formula & space group & case & functional & remark & result \\
\hline
ordered Cr2S1.5Se1.5 & R3 & under uniaxial strain of +1.6% in the [0001] direction & r2SCAN & - & directional harmonic mean hole mass ⟨1/mh*⟩⁻¹ 0.308 m_0; maximum site-projected spin moment 2.984 μ_B; E_strained − E_unstrained 1.295 meV/atom; uniaxial stress (+ tensile, − compressive) 1.412 GPa \\
PbGe2SiO8 & P2 & - & PBE & doubtful & directional harmonic mean hole mass ⟨1/mh*⟩⁻¹ 2.527 m_0 \\
SnMgGe2N4 & Cm & +1.2% biaxial strain in the (001) plane & PBE & doubtful & directional harmonic mean hole mass ⟨1/mh*⟩⁻¹ 0.851 m_0 \\
CdSiO3 & C2/m & -3% biaxial strain in the (100) plane & PBE & doubtful & directional harmonic mean hole mass ⟨1/mh*⟩⁻¹ 2.132 m_0; E_strained − E_unstrained 15.47 meV/atom \\